Calculated properties

We ran a tunnelling model on r²SCAN (VASP, relaxed) on the In-for-Si substitution at plane 2, site 1 (4-fold coordinated by Si) in a-Ti$_{0.33}$Si$_{0.67}$-on-Si contact sample 3 and found that its log base 10 of the area-specific contact resistance in Ω cm² is -9.13.

We ran a tunnelling model on HSE06 + spin-orbit coupling on the a-Ti$_{0.50}$Si$_{0.50}$/Si contact with Si-site S in the film (wide sample #6, site #10, neighbors 5 × Ti, 3 × Si) and found that its log base 10 of the area-specific contact resistance in Ω cm² is -8.97.